Computed values

A Ga atom (with a share of the trapped electrons; neighbours O at 1.84, 1.87 and 1.88 Å; nearest metal In at 2.63 Å; 5.1 Å from the defect) at interstitial H (charge -1; as a hydroxyl; nearest metals Zn at 2.3 Å, Ga at 2.3 Å, In at 2.6 Å, Ga at 2.7 Å and Ga at 3.2 Å) in InGaZnO₄ in the amorphous phase was studied in r²SCAN ΔSCF (remark: not checked against measurements; a learned potential made the glass; it may ionize in a larger cell; metals trap two of the electrons, and in HSE06 such forms are almost never as stable as charge +1; includes a lasting rearrangement of the glass; without the cell's charged background, about 0.2 eV higher per unit of positive charge), where its core-level Ga 2p binding-energy shift (relative to its element's mean in the defect-free film) equals -0.93 eV.